Calculated properties

rev-vdW-DF2 on r²SCAN+rVV10 geometries gives one Ne atom in low-density amorphous form of SiO2 (at one supercell's bottleneck, ringed by 9 Si and 9 O atoms and centred 2.68 Å from the nearest atom of the empty host, with a closest Ne–O contact of 2.74 Å) (remark: not checked against measurements; the glass is a bond-switching model) a bottleneck energy of the easiest permeation path through the glass, relative to the permeant in vacuum of 0.00 eV and a diffusion barrier (highest point on the lowest-barrier path through the glass, relative to the lowest-energy site) of 0.10 eV.
ωB97M-V/SMD//B3LYP-D4 predicts that TS2 of aqueous Si-N scission by HF2⁻ (silicon nitride modeled as the cluster Si(NH2)(OH)2-N(SiH3)2) (3 further explicit waters, etchant at 1 mol/L, associative path; at this point: Si-F forms) has a Wiberg index of the scissile Si–N bond to the leaving group of 0.64, an IAO atomic charge at the Si centre of 1.84 e, an IAO charge on the leaving N of -1.34 e and a Si-F Wiberg bond order (forming bond) of 0.13.
transition-state theory on HSE06-D3(BJ)//r²SCAN+rVV10 predicts that HfCl4 adsorbed on a full inhibitor layer of ethanol (bound by EtOH + OH* → C2H5O* + H2O; 4.5 per nm²) on hydroxylated m-ZrO2(-111) slab carrying 4.5 bridging OH per nm² (1.33 nm² supercell, gas pressure 10 Pa) (remark: not checked against measurements; with estimated vibrations) has a log10 of the equilibrium site occupancy (fraction of sites) by the intact molecule at 250 °C, neglecting reactions of -7.6.
ωB97X-D3(BJ) gives the formation of CoCl and CH3Cl from CoCl2 and CH3 via gas-phase abstraction a molar reaction entropy ΔrS at T = 298 K and p = 1 bar of -2.9 J/(mol K) and a ZPE contribution to the enthalpy of reaction of 18.2 kJ mol⁻¹.
r²SCAN+rVV10 gives the band of the symmetric C-H stretch of CH3 bonded to Si (3 modes per cell) at the reacting site after the step O-H* + SiMe3(NMe2) → O-SiMe3* + HNMe2 on hydroxylated MgO(111), with 13.1 bridging OH per nm² (cell area 0.9 nm²) (remark: the product may have lower forms) an average interatomic distance in the bonds that stretch of 1.096 Å and a bond-parallel Cartesian force constant k∥ between the two bonded atoms of 29.6 eV/Å².
optB88-vdW//r²SCAN+rVV10 gives dicarbonyl(methylcyclopentadienyl)(nitrosyl)molybdenum adsorbed on a full inhibitor layer of acetylacetone (enol) (bound by Hacac + OH* → C5H7O2* + H2O; 3.6 per nm²) on a-Al2O3 (7.2 OH/nm²) (1.11 nm² supercell) (remark: not checked against measurements; one patch of a glass that a learned potential made; the slab has a lower form) an energy of molecular adsorption, with negative values meaning bound of -0.78 eV.
scalar-relativistic Hartree-Fock gives an isolated neutral P–Sn atom pair (lowest electronic state found, relative to the separated-atom limit) (remark: not checked against measurements) an interatomic potential at 2 Å of 0.823 eV and an interatomic potential at 2.2 Å of -0.508 eV.
DFT (r2SCAN) predicts that a Ga atom (bonded to 4 O at 1.82 to 1.90 Å) in amorphous GaZnO_x (Ga/Zn = 2/1) (undefected host, quenched structure no. 2) (remark: such values missed their lab check; a learned potential made the glass) has a ⁷¹Ga quadrupolar coupling constant C_Q of -12.1 MHz and a quadrupolar asymmetry of 0.59.